{"compound": "KO2Pu", "space_group": "R-3m, rhombohedral", "method": "r²SCAN+U", "Pu spin moment magnitude (with SOC) [μB]": 4.24}
{"compound": "chromium ditelluride", "space_group": "Cmce, orthorhombic", "method": "r²SCAN+rVV10", "Cr spin moment magnitude (with SOC) [μB]": 2.97, "Te spin moment magnitude (with SOC) [μB]": 0.20, "total spin magnetic moment with spin-orbit coupling [μB per formula unit]": 2.54}